Calculated properties

formula & system & functional & remark & result \\
\hline
InCl3 adsorbed on hydroxylated α-Al2O3(0001), with 15.3 bridging OH per nm² & coverage 0.73 per nm², intact & r2SCAN+rVV10 & - & shortest In_ads–O_surf bond distance 2.26 Å; shortest H···Cl hydrogen-bond distance (surface O-H donor) 2.08 Å; largest change in In–Cl bond distance upon adsorption 0.146 Å \\
InMe3 adsorbed on GaN(0001), with OH on three in four of the top Ga atoms and H2O on the rest & non-dissociative adsorption, θ = 0.95 nm⁻² & r2SCAN+rVV10 & the slab has an unscreened polarization field; the surface is metastable, as it has a lower form; a bond of the surface opens & shortest In_ads–O_surf bond distance 2.38 Å; largest change in In–C bond distance upon adsorption 0.023 Å \\
InMe3 adsorbed on Si0.5Ge0.5(100), with OH on each dimer's Si and H on its Ge, on alternate sides of the row & coverage 0.82 per nm², intact & r2SCAN+rVV10 & one random arrangement of the alloy; at best metastable, as a reacted form is lower in r2SCAN+rVV10 & shortest In_ads–O_surf bond distance 2.37 Å; largest change in In–C bond distance upon adsorption 0.022 Å \\
(3-dimethylaminopropyl)dimethylindium adsorbed on hydroxylated wurtzite ZnO(10-10), with 3.0 terminal OH, 3.0 bridging OH and 3.0 H2O per nm² & non-dissociative adsorption, θ = 0.75 nm⁻² & r2SCAN+rVV10 & - & shortest In_ads–O_surf bond distance 2.55 Å; largest change in In–N bond distance upon adsorption 0.103 Å; largest change in In–C bond distance upon adsorption 0.027 Å \\
(3-dimethylaminopropyl)dimethylindium adsorbed on hydroxylated β-Ga2O3(010), with 5.8 terminal OH and 5.8 bridging OH per nm² & non-dissociative adsorption, θ = 0.73 nm⁻² & r2SCAN+rVV10 & partly dissociated, with a bond stretched by over 18%; a bond of the surface opens & shortest In_ads–O_surf bond distance 2.17 Å; shortest C_ads–Ga_surf bond distance 2.00 Å; largest change in In–C bond distance upon adsorption 1.266 Å; largest change in In–N bond distance upon adsorption 0.036 Å \\
InMe3 adsorbed on bare MgO(100) & coverage 0.71 per nm², intact & r2SCAN+rVV10 & - & shortest In_ads–O_surf bond distance 2.30 Å; largest change in In–C bond distance upon adsorption 0.033 Å \\
InMe2Cl adsorbed on α-cristobalite SiO2(101) with 4.9 single silanols per nm² & coverage 0.61 per nm², intact & r2SCAN+rVV10 & - & shortest In_ads–O_surf bond distance 2.35 Å; shortest H···Cl hydrogen-bond distance (surface O-H donor) 2.14 Å; largest change in In–Cl bond distance upon adsorption 0.113 Å \\